crystal & space group & system & theory & remark & result \\
\hline
NdAuAl & P-62m & on the lattice of NdCuAl & LDA+U+SOC & doubtful & mean density of states in a window of roughly ±0.2 eV centred on E$_F$ 1.498 states/eV per atom \\
Ti$_4$NiAu$_3$ & P4/mmm & - & v2-sregTM & - & mean density of states in a window of roughly ±0.2 eV centred on E$_F$ 1.305 states/eV per atom \\
UNi$_4$Al & F-43m & +3% biaxial strain in the (001) plane, other dimensions held & DFT (PBEsol) & - & mean density of states in a window of roughly ±0.2 eV centred on E$_F$ 1.642 states/eV per atom; elastic strain energy 28.25 meV per atom; ⟨σ$_∥$⟩ (tension positive) 10.61 GPa \\
Pt5Cu2Ni & R-3m & - & BEEF-vdW & - & mean density of states in a window of roughly ±0.2 eV centred on E$_F$ 1.079 states/eV per atom; DOS spin polarization near E$_F$ -10.23 %; highest spin moment of any atom 0.695 μB \\